{"compound": "RbCON4H", "space_group": "#2", "method": "r2SCAN meta-GGA", "energy above the ground-state hull [meV per atom]": 208, "E_coh per atom [eV atom⁻¹]": 4.49, "mass density [g/cm^3]": 2.53}
{"compound": "C6H9F6NdO9", "space_group": "#2", "method": "r2SCAN+rVV10 shifted to the HSE06 gap", "principal refractive index at 589 nm (38° from a)": 1.48, "refractive index at 589 nm at 39° to the c axis": 1.51, "n(589 nm) at 15° from the b axis": 1.60}
{"compound": "tetradymite Bi2Te2S", "method": "r2SCAN+rVV10", "electron effective mass m* [m_e]": 0.13}
{"compound": "VWMo3", "space_group": "#63", "method": "r2SCAN meta-GGA", "Vzz at the V nucleus [×10²¹ V/m²]": -0.16, "V quadrupolar asymmetry parameter ηQ": 0.03, "size of the V NMR quadrupolar coupling CQ [MHz]": 0.204, "highest ν_NQR(V) [MHz]": 0.044, "Vzz at the W nucleus [×10²¹ V/m²]": 2.25, "W quadrupolar asymmetry parameter ηQ": 0.17}